DFT results

orthorhombic K₅AuO₂I₂ (Pbam), at a pressure of 4 GPa by GGA-PBEsol => electron effective mass 0.63 m_e
rhombohedral BaMnO₃ (barium manganite) (R3m), (0001) in-plane biaxial strain of +4.5% by r²SCAN => lattice constant a 5.921 Å, lattice constant c 20.58 Å, density 5.746 g/cm³, mean distance to the nearest neighbour 2.119 Å, shortest distance from Ba to its first shell of neighbours 2.910 Å, longest distance from Ba to its first shell of neighbours 3.012 Å [expt.: unstrained BaMnO3 (β, hexagonal, P63/mmc): density 6.07 g/cm³ (pycnometry)]
rhombohedral Cr₃FeSi₄ (R3), (0001) in-plane biaxial strain of +2.4% by DFT-LDA => magnetic moment 0.00 μB/atom
cubic ordered Al₀.₂₅In₀.₇₅P (P4̄3m) by GGA-PBEsol => lattice constant a 5.770 Å, density 4.281 g/cm³, mean distance to the nearest neighbour 2.445 Å, shortest distance from In to its first shell of neighbours 2.537 Å, longest distance from In to its first shell of neighbours 2.537 Å
cubic Ta₃SiC₄ (P4̄3m), +2% uniaxial strain parallel to [001] by r²SCAN => density 9.696 g/cm³, mean distance to the nearest neighbour 1.989 Å, shortest distance from Ta to its first shell of neighbours 2.093 Å, longest distance from Ta to its first shell of neighbours 2.095 Å, mean transverse strain -0.713 %
orthorhombic SnGe₂ (Pnnm) by PET-OMAD-S (machine-learned potential) (remark: doubtful: it relaxed to a cell whose proportions differ from the given one's by over 8%; without LO-TO splitting) => highest zone-center phonon 212 cm-1
hexagonal MoW₂N₃ (P6̄2c), (112̄0) in-plane biaxial strain of +2% by TPSS (remark: doubtful) => energy relative to the unstrained cell 14.48 meV/atom
hexagonal LiY₂ZnIn₂ (P6̄m2) by PET-OMat-S (machine-learned potential) => volume 23.3 Å³/atom
hexagonal La₂SSe₂ (P6̄m2), (101̄0) biaxial strain, ε∥ = -1.5%, ε⊥ = 0 by GW (G0W0 from PBE) => calculated band gap 1.95 eV
K2CuSb (Cmcm), +2% biaxial strain in the (001) plane by r²SCAN => volume 33.2 Å³/atom
double perovskite Ca₂MnReO₆ by r²SCAN => magnetic moment 0.40 μB/atom
trigonal Sb₂AlP₃ (P3m1) by WC => density of states within about 0.2 eV of the Fermi level 0.191 states/eV per atom